| compound | space group | functional | remark | result |
|---|---|---|---|---|
| rhombohedral IrF3 (11-20) grown on TiO2 (100) [P4_2/mnm] | - | r²SCAN+rVV10 with HSE06 band edges | - | valence band offset ΔE_v (positive if lower in TiO2) 1.47 eV; conduction band offset ΔE_c (positive if lower in TiO2) 1.33 eV |
| Mo/InAlP2 (001) stack | - | r²SCAN with HSE06 band edges | this method failed a lab check: a barrier's change between two contacts on one III–V crystal; this method failed a lab check: a barrier's change between two nitrides or other such compounds on Si or Ge | n-type barrier height 1.06 eV; p-type barrier height 1.17 eV |
| orthorhombic Ti3B4 (001) on a γ′-Cu3Al (100) substrate | - | r²SCAN+rVV10 | - | ideal work of separation (W_sep) 3.07 J m-2; closest atomic contact across the interface 2.40 Å; contact potential V_c -1.13 eV |
| Sc3Ga4(001) surface | Immm, No. 71 | GGA-PBEsol | - | E_surf 1.21 J m-2 |
| rhombohedral RhF3 (01-12) on a trigonal SiO2 (10-10) substrate | - | r²SCAN+rVV10 | - | closest atomic contact across the interface 1.64 Å |
| MoRh gate electrode on a-ZrO2 | - | r²SCAN with HSE06 band edges | a learned potential made the glass; doubtful | p-type barrier height 3.65 eV |
| Y2Mo3Si4 | P2_1/c, No. 14 | r2SCAN meta-GGA | - | volume per atom 16.8 Å³/atom |
| trigonal CdAs2O6 (10-11) grown on hexagonal MoTe2 (0001) | - | r²SCAN+rVV10 with HSE06 band edges | - | valence band offset ΔE_v (positive if lower in MoTe2) -3.74 eV; conduction band offset ΔE_c (positive if lower in MoTe2) -0.726 eV |